First-principles data

r2SCAN meta-GGA predicts that Ag on In's site in bixbyite In2O3 in Ia-3 (charge 0, on the In site with 6 O at 2.13 to 2.23 Å) has a mean Bader charge per atom for 2 In atoms lying 3.7 Å from the defect center of 1.94 e, a QTAIM charge of a single In atom 3.8 Å away from the defect centre of 1.93 e and a mean Bader charge per atom for 2 In atoms lying 3.9 Å from the defect center of 1.93 e.
r2SCAN meta-GGA gives an extra In atom in amorphous SiOCN with 11% H (charge +1, mean over cells' lowest sites) (remark: the glass is a bond-switching model) a Bader partial charge of indium of 0.91 e and a spin moment of the whole cell (N↑ − N↓) of 0 μB.
r2SCAN meta-GGA gives the O_P-V_In complex in cubic InP in F4̄3m, No. 216 (charge -2) a mean Bader charge per atom for 3 In atoms lying 2.8 Å from the defect center of 1.02 e, a mean Bader charge per atom for 3 P atoms lying 3.1 Å from the defect center of -0.68 e, a mean Bader charge per atom for 6 In atoms lying 4.3 Å from the defect center of 0.79 e, a mean Bader charge per atom for 3 P atoms lying 5.0 Å from the defect center of -0.84 e and a mean Bader charge per atom for 2 In atoms lying 5.4 Å from the defect center of 0.80 e.
r²SCAN+rVV10 predicts that lone In atom on a substrate-free h-BN monolayer with a four-atom hole left by taking out one N and its three nearest neighbours (where it lands) has a Bader partial charge of indium of 1.63 e, a Hirshfeld-partitioned spin magnetization on In of 0.01 μB, a spin moment of the whole cell (N↑ − N↓) of 1 μB and a shortest In-N distance of 2.22 Å.
r²SCAN on r²SCAN+rVV10 geometries predicts that an In atom (bonded to 3 C, and to N of the surface) of intact adsorbed InMe3 on a-Si₃N₄ surface at coverages of 4.3 nm⁻² for NH₂ and 4.3 nm⁻² for NH (coverage 0.86 per nm²) (remark: one small patch, and a learned potential made the glass; the surface is metastable, as it has a lower form; at best metastable, as a reacted form is lower) has a Bader charge on In in the ground state of 1.27 e, a Bader charge on core-ionised In, counting the hole's positive charge of 1.62 e and a number of electrons gained by the adsorbate on core-hole formation from Bader analysis, which overestimates the charge transfer of 0.16.
r2SCAN meta-GGA gives the In_Ga defect in InGaZnO₄ in P2/m, No. 10 (Ga and Zn ordered in rows, charge 0, atom: In with 5 O at 2.07 to 2.22 Å, part of the defect) a ground-state Bader charge of In of 1.89 e.
r²SCAN+rVV10 predicts that one In atom on free-standing monolayer 1T-HfS2 with two S vacancies, one in each face and as close as they can be (where it lands) has a Bader partial charge of indium of 0.34 e and a shortest In-Hf distance of 3.37 Å.
r2SCAN meta-GGA predicts that In migration by the vacancy mechanism in NiSi in Pnma (on Si's site, paired with a vacancy of Si, axes b < a < c) has a Q_B(In, TS) from Bader charge analysis of 0.61 e, a magnetic moment of In at the transition state of 0.0 μB, a relaxation volume at the saddle point of 8.1 Å³, a minimum In-Ni distance at the transition state of 2.43 Å and a minimum In-Si distance at the transition state of 2.70 Å.
r2SCAN meta-GGA gives substitutional In on the Ti site in amorphous TiN (mean over sites) (remark: a learned potential made the glass) a Bader partial charge of indium of 1.16 e, a volume assigned to indium by Bader partitioning of the charge density of 15.2 Å³, an on-site magnetic moment of In of 0.0 μB and a d_NN of In of 2.15 Å.
r²SCAN+rVV10 gives lone indium atom on a free-standing one-layer GaS membrane with one missing S atom in the top face (where it lands from below) a Bader partial charge of indium of 0.73 e, a Hirshfeld-partitioned spin magnetization on In of 0.00 μB, a spin moment of the whole cell (N↑ − N↓) of 1 μB and a shortest In-S distance of 2.92 Å.
r²SCAN (VASP) gives In substituting for Ge at an extrinsic stacking fault (ESF) on (111) in Ge in Fd3̄m, No. 227 (charge -1) a QTAIM charge of In in the site adjacent to the fault plane of 0.4 e, a distance from In on the site closest to the fault plane to its nearest Ge neighbor of 2.557 Å, an In off-site displacement (site nearest the fault plane) of 0.01 Å, a net atomic charge of In from Bader analysis, far from the fault of 0.4 e, a minimum In–Ge distance far from the fault plane of 2.559 Å and a distance of the In atom from its ideal site in the bulk-like region far from the fault of 0.00 Å.
r2SCAN meta-GGA gives an In atom inserted into amorphous Ta₂O₅ (charge +3, mean over cells) (remark: a learned potential made the glass) a Bader net charge q_B of In at the top of the migration barrier of 1.98 e, a total magnetic moment at the transition state of migration of 0 μB, a minimum In–neighbour separation at the saddle point of the migration path of 2.01 Å and an elastic strain energy of the glass network at the migration transition state of 4.77 eV.